DFT results

| compound | space group | system | theory | remark | result |
|---|---|---|---|---|---|
| InHf2SbO8 | C2/c | - | HSE06 hybrid DFT | - | computed minimum vertical gap between the valence and conduction bands 5.14 eV |
| crystal of ZnTe grown at anion share 1 and a temperature of 600 °C, with lithium doping of 10^20.2 per cm³ | - | - | VASP (PBEsol) | - | log10 of the hole concentration in cm⁻³ 19.99; log10 of the number of compensating elementary charges per cm³ 18.47; log₁₀ solid solubility (cm⁻³) 20.29; dopant supersaturation -0.0155 eV |
| Cu4LaBa(0001) | #191 | different surface termination | r2SCAN meta-GGA | - | surface energy γ 0.83 J/m^2 |
| H–Si–CH2–Si–F surface dimer (ε = +1%) | - | - | Quantum ESPRESSO (PBE, equivalent core) | - | Si(2p) core-electron binding energy shift at the left atom 0.46 eV; right-atom Si 2p BE shift 1.42 eV |
| Be2Cu2Te3 | #119 | - | HSE06+D3 | - | computed minimum vertical gap between the valence and conduction bands 1.83 eV; crystal density 6.29 g/cc; E_compound − E_competing phases 118 meV atom⁻¹ |
| 4H-SiC crystal grown in hydrogen (10^−1 bar, 1350 °C, anion share 1) with Al incorporated at 10^18.8 cm⁻³ | - | - | HSE06 with charged-cell correction | hydrogen from H2 or its compound with the anion, whichever gives it the lower chemical potential | acceptor ionization energy 0.213 eV |
| SrLaAlO4 | Cmcm | - | DD-r²SCANH with spin-orbit coupling | - | computed E_gap 5.64 eV |
| LuIrSi | Pnma | (001) surface | r2SCAN meta-GGA | - | surface energy γ 1.99 J/m^2 |